{"formula": "Ca2LuO6Sb", "sg": "R-3", "case": "(11-20) surface plane, 8.6 Å thick film", "xc": "r2SCAN+D4", "calculated energy band gap [eV]": 2.8}
{"formula": "In-Sn compound In2Sn", "sg": "C2/m", "case": "(100) surface plane, 10.0 Å thick film", "xc": "LDA", "calculated energy band gap [eV]": 0.0}
{"formula": "AlPS3Se", "sg": "P1", "xc": "HSE06", "calculated energy band gap [eV]": 3.1}
{"formula": "hafnium manganese germanide (Hf2Mn3Ge)", "sg": "P63/mmc", "case": "(10-10) surface plane, 12.8 Å thick film", "xc": "HSE06", "calculated energy band gap [eV]": 0.0}
{"formula": "LiAuP2", "sg": "C2/m", "case": "(010) surface, 8.0 Å film", "xc": "HSE06", "calculated energy band gap [eV]": 0.0}
{"formula": "HfVGe", "sg": "P4/nmm", "case": "(100) surface, 3.7 Å film", "xc": "rev-vdW-DF2", "calculated energy band gap [eV]": 0.0}
{"formula": "Zr-Rh-Au compound Zr2Rh2Au", "sg": "P4/mbm", "case": "(100) surface plane, 7.3 Å thick film", "xc": "HSE06", "calculated energy band gap [eV]": 0.0}
{"formula": "Ag2KPSe4", "sg": "I-42m", "xc": "HISS", "calculated energy band gap [eV]": 1.9}
{"formula": "Cu5Zn2Al", "case": "(100) film, about 7 Å thick ({110} on the underlying tetragonal axes), with In for the outermost Al", "xc": "HISS", "calculated energy band gap [eV]": 0.0}
{"formula": "LaTa2Si2C", "sg": "P4/mmm", "xc": "r2SCAN-L", "calculated energy band gap [eV]": 0.0}
{"formula": "GeHfO8Ti2", "sg": "Cmmm", "xc": "PBEsol", "calculated energy band gap [eV]": 1.8}
{"formula": "Ge5Se5Sn2Te2", "sg": "Imm2", "xc": "r²SCAN", "calculated energy band gap [eV]": 0.0}
{"formula": "cobalt telluride (Co5Te6)", "sg": "R-3", "case": "(10-11) surface plane, 16.2 Å thick film", "xc": "HSE06", "calculated energy band gap [eV]": 0.0}
{"formula": "lithium copper silver chloride (LiCu2AgCl4)", "sg": "I-4", "xc": "HSE06", "calculated energy band gap [eV]": 2.8}
{"formula": "lanthanum ruthenium germanide (LaRuGe3)", "sg": "I4mm", "case": "(100) surface plane, 8.8 Å thick film", "xc": "SG4", "calculated energy band gap [eV]": 0.0}
{"formula": "calcium mercury oxide (CaHgO2)", "sg": "R-3m", "case": "(11-20) surface plane, 7.1 Å thick film", "xc": "r2SCAN+SOC", "calculated energy band gap [eV]": 2.9}